Computed values

Experiment gives FeS2 (Pa-3) a static permittivity of 26.31 (infrared reflectivity oscillator fit). At the r²SCAN level, marcasite FeS2 (space group Pnnm) shows a static dielectric constant ε0 of 19.
According to r²SCAN, Y6ZnGe2S14 (space group P3) has a position of the strongest Raman peak of 370 1/cm, a percent of the area under the Raman spectrum due to the strongest band of 22, a scattering efficiency of the strongest Raman line of 750 ×10⁻⁹ per cm per sr, a Raman scattering efficiency integrated over the whole spectrum of 3500 ×10⁻⁹ per cm per sr and an average high-frequency dielectric constant ε∞ of 6.79.
According to r²SCAN, ZnSnP2 (space group P-4m2) has a u_rms of Zn along c at 298 K of 0.100 Å, an rms thermal displacement of Zn atoms normal to the c axis at 298 K of 0.099 Å, a u_rms of Sn along c at 298 K of 0.088 Å, an rms thermal displacement of Sn atoms normal to the c axis at 298 K of 0.085 Å, a u_rms of P along c at 298 K of 0.085 Å and an rms thermal displacement of P atoms normal to the c axis at 298 K of 0.087 Å.
According to r²SCAN, CaReO4Cl·2H2O (space group Cmcm, no. 63) has a frequency of the strongest IR mode of 3387 1/cm, a band strength A of the most intense IR absorption of 1794 km/mol, a sum of infrared (IR) band intensities of 9029 km/mol and a maximum polar LO phonon wavenumber of 3498 1/cm.